formula & space group & theory & remark & formation energy referenced to the Pm phases of CoAu5In2 and CoAu5Sn2 [meV per atom] \\
\hline
Co2Au10In3Sn & Cm, #8 & DFT (PBEsol) & doubtful: the cell and its end members may not have kept one structure & 0.827 \\